Simulation summary

According to SevenNet-l3i5+D3(BJ) (machine-learned potential), rhombohedral NiHgF6 (nickel mercury fluoride) (R-3) (remark: without LO-TO splitting) has a maximum zone-center phonon frequency (no LO-TO splitting) of 502 cm^-1.
At the PET-OMat-S (machine-learned potential) level, La5YSe4 (I4/m) shows a volume per atom of 30.0 Å³/atom.
At the DFT (PBEsol) level, delafossite silver indium oxide (R-3m) (remark: doubtful: the gap is so narrow that the bands may be inverted) shows a me* of 0.30 m_e.
At the hybrid DFT (HSE06) level, cubic CsKWBr6 (cesium potassium tungsten bromide) (F-43m) (remark: doubtful: it includes the strain energy of another functional's geometry) shows a formation enthalpy of -1.10 eV per atom.
At the rev-vdW-DF2 level, trigonal In3Ga5Se5S3 (P3m1) (at 0.5 GPa) shows a volume per atom of 25.0 Å³/atom.
According to DFT (PBEsol), triclinic K2AlGaSe4 (potassium aluminum gallium selenide) (P1) has a volume per atom of 29.3 Å³/atom.
At the DFT (r2SCAN) level, Ca2CdH6 (I4/mmm) shows a theoretical lowest direct band-gap energy E_dir of 1.897 eV.
According to GLLB-SC, Si2H4O2SSe (Pc) has a directionally averaged hole effective mass (harmonic mean) of 2.993 m_e.
According to BEEF-vdW, rhombohedral Pt3AuSi6 (platinum gold silicide) (R-3m) has a density of states N(E) averaged over approximately EF ± 0.2 eV of 0.188 states/eV per atom.
According to DFT (PBEsol), monoclinic Mg2CdZnS4 (magnesium cadmium zinc sulfide) (Cm) (at 1.5 GPa) has a volume per atom of 21.6 Å³/atom.
At the DFT (r2SCAN) level, cubic Mg-Mn-Ir-Pt compound MgMnIrPt (F-43m) (remark: not the ground state) shows a B0 of 167 GPa.
According to MACE-MPA-0 (machine-learned potential), monoclinic Nb-Co-Ni-Ag compound NbCo3NiAg (Cc) has a speed of sound (shear waves, polycrystal) of 3.044 km/s and a Debye characteristic temperature from elastic data of 433.0 K.
According to r²SCAN+rVV10, TiSn2S6 (P-31m) has a volume per atom of 22.1 Å³/atom.
According to DFT (PBEsol), hexagonal Ba-Rh-Sn compound BaRh2Sn (P6_3/mmc) (-1% biaxial strain in the (10-10) plane) has a density of states N(E) averaged over approximately EF ± 0.2 eV of 0.659 states/eV per atom, an energy difference ΔE with respect to the unstrained lattice of 1.687 meV per atom and a mean in-plane stress (negative in compression) of -1.202 GPa.
According to DFT (r2SCAN), Ca5Cd4Al (P4/mmm) has a formation enthalpy of -0.34 eV per atom.
According to DFT (r2SCAN), calcium ferrite-type CaAl2O4 has a distance from O to its farthest first-shell neighbor of 1.988 Å.